DFT results

NbLaBa2O6 (Fm-3m, #225) | r²SCAN | rigidity modulus 46.2 GPa | Young modulus 124 GPa | Poisson's ratio σ 0.34 | mass density 6.08 g/cm³ | inverse volume compressibility 133 GPa | universal anisotropy index A^U 2.2
Sr2AlGeP (P21/m) | r²SCAN+rVV10 | rigidity modulus 23.6 GPa | Young modulus 58.9 GPa | Poisson's ratio σ 0.25 | mass density 3.58 g/cm³ | inverse volume compressibility 37.9 GPa | universal anisotropy index A^U 0.54
SnRh4Mg3 (P4/mmm, #123) | r²SCAN | rigidity modulus 82.0 GPa | Young modulus 207 GPa | Poisson's ratio σ 0.26 | mass density 8.29 g/cm³ | inverse volume compressibility 146 GPa | universal anisotropy index A^U 0.10
Co3FeSb12 (R-3, #148) | r²SCAN | rigidity modulus 62.8 GPa | Young modulus 152 GPa | Poisson's ratio σ 0.21 | mass density 7.50 g/cm³ | inverse volume compressibility 88.2 GPa | universal anisotropy index A^U 0.16